Computed values

## gas-phase reaction Al(CH3CH(CH2)CH3)Br2 → Al(CH3CH(CH2)CH3)Br + Br
ωB97M-V//PBE0-D3(BJ) in PySCF results
remark: not checked against measurements
enthalpy of reaction at 298 K: 426.6 kJ mol⁻¹

## gas-phase abstraction Ir(MeCp)(cod) + CH3 → Ir(cyclo[CH2CH2CHCHCH2CHCHCH])(MeCp) + CH4, cod: 1,5-cyclooctadiene
ωB97M-V//ωB97X-D3(BJ) results
remark: this method missed its lab check on transition metals' reaction enthalpies
ΔH_rxn at 298 K: -54.4 kJ mol⁻¹
ΔrG(100 °C, 1 bar): -55.3 kJ mol⁻¹
ΔrG(200 °C, 1 bar): -55.5 kJ mol⁻¹
ΔrG(300 °C, 1 bar): -55.6 kJ mol⁻¹
ΔrG(400 °C, 1 bar): -55.6 kJ mol⁻¹

## gas-phase reaction Al(N(CH3)2)2(iPr-amd) → Al(CH3CH(CH2)NC(CH3)NCH(CH3)CH3)(N(CH3)2) + HN(CH3)2, iPr-amd: N,N'-diisopropylacetamidinate
optB88-vdW//PBE0-D3(BJ) results
remark: not checked against measurements
enthalpy of reaction at 298 K: 211.7 kJ mol⁻¹

## gas-phase reaction Pb(NEtMe)2 → PbH(NEtMe) + MeN=CHMe
r2SCAN-D4//PBE0-D3(BJ) results
remark: not checked against measurements
enthalpy of reaction at 298 K: 89.5 kJ mol⁻¹